DFT results

PBEsol predicts that W replacing Hf in orthorhombic HfN2Zr (Pmma) (25% W) has a D(E) averaged from about 0.4 eV below to about 0.4 eV above EF of 0.325 states/eV per atom.
PBEsol predicts that ZrRuP (Pnma) has a D(E) averaged from about 0.4 eV below to about 0.4 eV above EF of 0.548 states/eV per atom.
PBEsol gives Zn replacing Ga in trigonal As2GaIn2Sb (P3m1) (1 in 4) a D(E) averaged from about 0.4 eV below to about 0.4 eV above EF of 0.126 states/eV per atom.
revPBE predicts that a neutral La-on-In antisite (site 5 of 5) in Lu2LaIn5Ga4 (Pmm2) (24-atom cell) has a D(E) averaged from about 0.4 eV below to about 0.4 eV above EF of 0.461 states/eV per atom.
PBEsol gives rhombohedral PdRuSi4 (R-3m) a D(E) averaged from about 0.4 eV below to about 0.4 eV above EF of 0.363 states/eV per atom.
PBEsol gives MnPtPd2Ni4 (P4mm) a D(E) averaged from about 0.4 eV below to about 0.4 eV above EF of 1.377 states/eV per atom, a near-EF spin polarization of -20.44 % and a maximum atom-resolved spin moment of 3.213 Bohr magnetons.
PBEsol predicts that Zr replacing W (site 2 of 3) in trigonal B8MoW3 (P3m1) (16.7% Zr) (remark: doubtful: the average over energy may be far from the value at the Fermi level itself, and can even change the other way) has a D(E) averaged from about 0.4 eV below to about 0.4 eV above EF of 0.263 states/eV per atom.
PBE gives Ge replacing In in monoclinic Al3As6GaIn2 (C2/m) (1 in 6) a D(E) averaged from about 0.4 eV below to about 0.4 eV above EF of 0.364 states/eV per atom.